Simulation summary

Crystal	System	Method	Remark	Result
amorphous mixed oxide of indium, gallium and zinc in the atomic proportions 1:2:1	O atom (neighbours Ga at 1.88 Å (which has 3 O), Zn at 1.89 Å (4 O), In at 2.12 Å (5 O); 3.48 Å from the defect) at an O vacancy holding one H (charge -1; as H on metal; the missing O was bonded to 1 In and 2 Ga; nearest metals Ga at 1.7 Å, Ga at 2.1 Å, Ga at 2.5 Å, In at 3.2 Å and In at 3.4 Å)	HSE06 on r²SCAN geometries	such values missed their lab check; a learned potential made the glass; metals trap two of the electrons, and in HSE06 such forms are almost never as stable as charge +1; includes a lasting rearrangement of the glass	nuclear quadrupole coupling constant C_Q of ¹⁷O 4.89 MHz; electric field gradient asymmetry parameter 0.35
a-InZnO (In:Zn = 2:1)	O atom (bonded to 3 In; 3.39 Å from the defect) at an O vacancy holding one H (charge +1; as H on metal; the missing O was bonded to 4 In; nearest metals In at 1.9 Å, In at 2.4 Å, In at 2.4 Å, In at 2.8 Å and Zn at 3.5 Å)	LAK on r²SCAN geometries	such values missed their lab check; a learned potential made the glass	nuclear quadrupole coupling constant C_Q of ¹⁷O 4.93 MHz
amorphous In-Zn oxide (In:Zn = 1:2)	O atom (bonded to 2 In and 2 Zn; 3.16 Å from the defect) at interstitial H (charge -1; as H on metal; nearest metals Zn at 1.6 Å, In at 1.8 Å, Zn at 2.3 Å, Zn at 3.3 Å and In at 3.4 Å)	LAK on r²SCAN geometries	such values missed their lab check; a learned potential made the glass; usually not the lowest form at this charge	nuclear quadrupole coupling constant C_Q of ¹⁷O -1.07 MHz
amorphous mixed oxide of indium, gallium and zinc in the atomic proportions 2:1:2	O atom (bonded to 2 In and 2 Zn; 3.01 Å from the defect) at an O vacancy (charge +2; the missing O was bonded to 1 In, 1 Ga and 2 Zn; nearest metals Ga at 2.1 Å, Zn at 2.4 Å, In at 2.6 Å, Zn at 2.8 Å and In at 3.1 Å)	HSE06 on r²SCAN geometries	such values missed their lab check; a learned potential made the glass; includes a lasting rearrangement of the glass	nuclear quadrupole coupling constant C_Q of ¹⁷O 2.21 MHz
amorphous mixed oxide of indium, gallium and zinc in the atomic proportions 2:1:3	O atom (neighbours In at 2.05 Å (which has 5 O), In at 2.09 Å (6 O), In at 2.11 Å (6 O); 2.95 Å from the defect) at interstitial H (charge -1; as H on metal; nearest metals Zn at 1.7 Å, In at 1.9 Å, Zn at 2.9 Å, Zn at 3.4 Å and Ga at 3.5 Å)	r2SCAN meta-GGA	such values missed their lab check; a learned potential made the glass; usually not the lowest form at this charge; includes a lasting rearrangement of the glass	nuclear quadrupole coupling constant C_Q of ¹⁷O 4.41 MHz; electric field gradient asymmetry parameter 0.39
amorphous mixed oxide of indium, gallium and zinc in the atomic proportions 1:4:1	O atom (neighbours Ga at 1.81 Å (which has 4 O), Zn at 1.93 Å (4 O), Ga at 2.02 Å (4 O); 2.62 Å from the defect) at interstitial H (charge -1; as H on metal; nearest metals Ga at 1.6 Å, Zn at 2.7 Å, Ga at 3.1 Å, Ga at 3.2 Å and Zn at 3.3 Å)	LAK on r²SCAN geometries	such values missed their lab check; a learned potential made the glass; usually not the lowest form at this charge	nuclear quadrupole coupling constant C_Q of ¹⁷O 4.00 MHz; electric field gradient asymmetry parameter 0.65
amorphous mixed oxide of indium, gallium and zinc in the atomic proportions 10:1:1	O atom (bonded to 4 In; 3.97 Å from the defect) at interstitial H (charge -1; as H on metal; nearest metals In at 1.8 Å, Zn at 2.2 Å, In at 2.8 Å, In at 3.2 Å and In at 3.2 Å)	LAK on r²SCAN geometries	such values missed their lab check; a learned potential made the glass; usually not the lowest form at this charge; includes a lasting rearrangement of the glass	nuclear quadrupole coupling constant C_Q of ¹⁷O -2.07 MHz
amorphous mixed oxide of indium, gallium and zinc in the atomic proportions 5:1:6	O atom (bonded to 1 In and 3 Zn at 1.89 to 2.07 Å), defect-free, melt-quenched sample 7	r2SCAN meta-GGA	such values missed their lab check; a learned potential made the glass	nuclear quadrupole coupling constant C_Q of ¹⁷O -1.53 MHz; electric field gradient asymmetry parameter 0.42
amorphous mixed oxide of indium, gallium and zinc in the atomic proportions 1:1:2	O atom (bonded to 1 In, 1 Ga and 2 Zn; 2.63 Å from the defect) at an O vacancy holding one H (charge -1; as H on metal; the missing O was bonded to 1 Ga and 2 Zn; nearest metals Zn at 1.6 Å, Ga at 1.7 Å, Zn at 2.1 Å, Zn at 3.2 Å and Ga at 3.3 Å)	LAK on r²SCAN geometries	such values missed their lab check; a learned potential made the glass; it may ionize in a larger cell; metals trap two of the electrons, and in HSE06 such forms are almost never as stable as charge +1	nuclear quadrupole coupling constant C_Q of ¹⁷O -2.41 MHz
a-InGaO (In:Ga = 1:2)	O atom (bonded to 2 In and 1 Ga; 3.02 Å from the defect) at an O vacancy (charge +2; the missing O was bonded to 2 In and 1 Ga; nearest metals In at 2.1 Å, Ga at 2.2 Å, In at 2.5 Å, In at 2.9 Å and In at 3.1 Å)	HSE06 on r²SCAN geometries	such values missed their lab check; a learned potential made the glass; includes a lasting rearrangement of the glass	nuclear quadrupole coupling constant C_Q of ¹⁷O 6.47 MHz
amorphous mixed oxide of indium, gallium and zinc in the atomic proportions 2:1:1	O atom (bonded to 4 In; 3.46 Å from the defect) at interstitial H (charge -1; as a hydroxyl; nearest metals In at 2.4 Å, Ga at 2.5 Å, In at 2.8 Å, In at 2.8 Å and In at 3.2 Å)	r2SCAN meta-GGA	such values missed their lab check; a learned potential made the glass; it may ionize in a larger cell; metals trap two of the electrons, and in HSE06 such forms are almost never as stable as charge +1; includes a lasting rearrangement of the glass	nuclear quadrupole coupling constant C_Q of ¹⁷O 2.48 MHz; electric field gradient asymmetry parameter 0.67
a-InZnO (In:Zn = 5:1)	O atom (bonded to 4 In; 3.83 Å from the defect) at interstitial H (charge +1; as a hydroxyl; nearest metals In at 2.6 Å, In at 2.6 Å, In at 2.6 Å, In at 2.8 Å and Zn at 2.8 Å)	r2SCAN meta-GGA	such values missed their lab check; a learned potential made the glass; includes a lasting rearrangement of the glass	nuclear quadrupole coupling constant C_Q of ¹⁷O 1.36 MHz; electric field gradient asymmetry parameter 0.87
amorphous Ga2O3	O atom (bonded to 3 Ga at 1.82 to 2.11 Å), defect-free, quenched sample 5	r2SCAN meta-GGA	such values missed their lab check; a learned potential made the glass	nuclear quadrupole coupling constant C_Q of ¹⁷O 4.78 MHz; electric field gradient asymmetry parameter 0.03
amorphous-phase InGaZnO4	O atom (bonded to 2 In, 1 Ga and 1 Zn; 2.50 Å from the defect) at an O vacancy (charge +2; the missing O was bonded to 1 In, 1 Ga and 2 Zn; nearest metals Zn at 2.2 Å, Zn at 2.4 Å, Ga at 2.5 Å, In at 2.6 Å and Ga at 3.5 Å)	HSE06 on r²SCAN geometries	such values missed their lab check; a learned potential made the glass	nuclear quadrupole coupling constant C_Q of ¹⁷O 3.72 MHz
a-GaZnO (Ga:Zn = 2:1)	O atom (bonded to 2 Ga and 1 Zn; 3.02 Å from the defect) at an O vacancy (charge +2; the missing O was bonded to 2 Ga and 2 Zn; nearest metals Ga at 2.2 Å, Zn at 2.4 Å, Ga at 2.4 Å, Zn at 2.7 Å and Zn at 2.8 Å)	LAK on r²SCAN geometries	such values missed their lab check; a learned potential made the glass	nuclear quadrupole coupling constant C_Q of ¹⁷O 4.97 MHz
a-InGaO (In:Ga = 1:5)	O atom (bonded to 3 Ga; 3.56 Å from the defect) at interstitial H (charge -1; as a hydroxyl; nearest metals Ga at 2.4 Å, Ga at 2.5 Å, Ga at 2.5 Å, Ga at 2.7 Å and Ga at 2.8 Å)	LAK on r²SCAN geometries	such values missed their lab check; a learned potential made the glass; metals trap two of the electrons, and in HSE06 such forms are almost never as stable as charge +1; the sign means little, as η is near 1	nuclear quadrupole coupling constant C_Q of ¹⁷O 4.47 MHz
a-GaZnO (Ga:Zn = 5:1)	O atom (bonded to 2 Ga and 1 Zn; 2.70 Å from the defect) at interstitial H (charge -1; as H on metal; nearest metals Ga at 1.5 Å, Zn at 2.0 Å, Ga at 3.0 Å, Ga at 3.3 Å and Ga at 3.3 Å)	r2SCAN meta-GGA	such values missed their lab check; a learned potential made the glass; usually not the lowest form at this charge; includes a lasting rearrangement of the glass	nuclear quadrupole coupling constant C_Q of ¹⁷O 5.99 MHz; electric field gradient asymmetry parameter 0.63
amorphous In-Ga-Zn oxide (In:Ga:Zn = 1:3:6)	O atom (bonded to 1 In, 1 Ga and 1 Zn; 3.94 Å from the defect) at interstitial H (charge -1; as H on metal; nearest metals Zn at 1.7 Å, Zn at 1.9 Å, Zn at 2.0 Å, Zn at 3.1 Å and Zn at 3.4 Å)	LAK on r²SCAN geometries	such values missed their lab check; a learned potential made the glass; usually not the lowest form at this charge; includes a lasting rearrangement of the glass	nuclear quadrupole coupling constant C_Q of ¹⁷O 4.24 MHz
amorphous In-Zn oxide (In:Zn = 1:5)	O atom (bonded to 1 In and 3 Zn; 3.99 Å from the defect) at interstitial H (charge -1; as H on metal; nearest metals Zn at 1.7 Å, Zn at 1.7 Å, Zn at 2.9 Å, Zn at 3.1 Å and Zn at 3.2 Å)	LAK on r²SCAN geometries	such values missed their lab check; a learned potential made the glass; usually not the lowest form at this charge	nuclear quadrupole coupling constant C_Q of ¹⁷O 3.04 MHz
a-GaZnO (Ga:Zn = 1:2)	O atom (bonded to 1 Ga and 2 Zn at 1.82 to 1.96 Å), defect-free, melt-quenched sample 4	r2SCAN meta-GGA	such values missed their lab check; a learned potential made the glass	nuclear quadrupole coupling constant C_Q of ¹⁷O 4.85 MHz; electric field gradient asymmetry parameter 0.72
amorphous In-Ga-Zn oxide (In:Ga:Zn = 3:2:1)	O atom (bonded to 3 In and 1 Ga at 1.98 to 2.29 Å), defect-free, quenched sample 3	r2SCAN meta-GGA	such values missed their lab check; a learned potential made the glass	nuclear quadrupole coupling constant C_Q of ¹⁷O 3.22 MHz; electric field gradient asymmetry parameter 0.75
amorphous In-Ga-Zn oxide (In:Ga:Zn = 2:3:1)	O atom (bonded to 2 Ga and 1 Zn; 2.64 Å from the defect) at an O vacancy holding two H (charge +2; as one H on metal and a hydroxyl; the missing O was bonded to 1 In, 2 Ga and 1 Zn; nearest metals Ga at 1.8 Å, Ga at 2.3 Å, In at 2.4 Å, Zn at 2.8 Å and Ga at 3.4 Å)	HSE06 on r²SCAN geometries	such values missed their lab check; a learned potential made the glass	nuclear quadrupole coupling constant C_Q of ¹⁷O 4.90 MHz
amorphous In-Ga oxide (In:Ga = 3:1)	O atom (bonded to 4 In; 2.86 Å from the defect) at an O vacancy (charge +2; the missing O was bonded to 4 In; nearest metals In at 2.2 Å, In at 2.4 Å, In at 2.7 Å, In at 2.7 Å and In at 3.3 Å)	r2SCAN meta-GGA	such values missed their lab check; a learned potential made the glass; includes a lasting rearrangement of the glass	nuclear quadrupole coupling constant C_Q of ¹⁷O 1.64 MHz; electric field gradient asymmetry parameter 0.57
a-InGaO (In:Ga = 2:1)	O atom (bonded to 2 In and 1 Ga at 1.81 to 2.20 Å), defect-free, melt-quenched sample 5	r2SCAN meta-GGA	such values missed their lab check; a learned potential made the glass	nuclear quadrupole coupling constant C_Q of ¹⁷O 5.48 MHz; electric field gradient asymmetry parameter 0.08
amorphous In-Ga oxide (In:Ga = 1:1)	O atom (bonded to 3 Ga; 3.93 Å from the defect) at an O vacancy (charge +2; the missing O was bonded to 1 In and 2 Ga; nearest metals Ga at 2.1 Å, In at 2.3 Å, Ga at 2.4 Å, Ga at 3.0 Å and In at 3.5 Å)	LAK on r²SCAN geometries	such values missed their lab check; a learned potential made the glass	nuclear quadrupole coupling constant C_Q of ¹⁷O 5.23 MHz
amorphous Ga-Zn oxide (Ga:Zn = 1:1)	O atom (bonded to 2 Ga and 1 Zn; 3.17 Å from the defect) (the lower in coupling of 2 such) at an O vacancy (charge +2; the missing O was bonded to 2 Ga and 1 Zn; nearest metals Ga at 1.9 Å, Zn at 2.0 Å, Ga at 2.7 Å, Ga at 3.3 Å and Zn at 3.4 Å)	HSE06 on r²SCAN geometries	such values missed their lab check; a learned potential made the glass	nuclear quadrupole coupling constant C_Q of ¹⁷O 5.49 MHz
amorphous mixed oxide of indium, gallium and zinc in the atomic proportions 1:3:2	O atom (bonded to 1 In, 1 Ga and 1 Zn; 2.84 Å from the defect) at an O vacancy holding one H (charge -1; as H on metal; the missing O was bonded to 2 Ga and 1 Zn; nearest metals Ga at 1.5 Å, Ga at 1.7 Å, Zn at 2.3 Å, Ga at 3.2 Å and Ga at 3.3 Å)	HSE06 on r²SCAN geometries	such values missed their lab check; a learned potential made the glass; metals trap two of the electrons, and in HSE06 such forms are almost never as stable as charge +1	nuclear quadrupole coupling constant C_Q of ¹⁷O 5.62 MHz
amorphous mixed oxide of indium, gallium and zinc in the atomic proportions 4:1:1	O atom (bonded to 3 In and 1 Zn; 3.54 Å from the defect) at interstitial H (charge +1; as a hydroxyl; nearest metals In at 2.6 Å, In at 2.7 Å, In at 2.7 Å, In at 3.0 Å and In at 3.1 Å)	HSE06 on r²SCAN geometries	such values missed their lab check; a learned potential made the glass	nuclear quadrupole coupling constant C_Q of ¹⁷O 2.07 MHz
amorphous In-Zn oxide (In:Zn = 1:1)	O atom (bonded to 2 In and 2 Zn; 3.05 Å from the defect) at interstitial H (charge -1; as H on metal; nearest metals Zn at 1.7 Å, Zn at 1.7 Å, Zn at 2.1 Å, In at 3.4 Å and Zn at 3.5 Å)	LAK on r²SCAN geometries	such values missed their lab check; a learned potential made the glass; usually not the lowest form at this charge; includes a lasting rearrangement of the glass; the sign means little, as η is near 1	nuclear quadrupole coupling constant C_Q of ¹⁷O 1.81 MHz